{"compound": "Hg4SnSe6", "space_group": "C222", "method": "the study of doping limits (r2SCAN+rVV10, against HSE06's band edges)", "lowest Fermi level attainable by p-type doping, referenced to the VBM [eV]": 0.45, "n-type Fermi-level pinning position below the conduction band edge [eV]": -0.52}
{"compound": "CuAl3O6", "space_group": "P-1", "system": "neutral oxygen vacancy, in the oxygen-rich limit", "method": "DFT (r2SCAN)", "formation energy E_f [eV]": 2.3}
{"compound": "Mg34SiTe36", "space_group": "P-4m2", "system": "(1 0 0) slab", "method": "r2SCAN+rVV10", "surface energy γ [J/m^2]": 0.5}
{"compound": "ThCo3", "space_group": "Cmcm", "method": "DFT (r2SCAN)", "density ρ [g cm⁻³]": 10.19, "energy relative to competing phases [meV/atom]": 52, "crystal binding energy relative to isolated atoms [eV per atom]": 5.08, "electronic density of states at the Fermi level N(EF) [per eV per atom]": 0.70}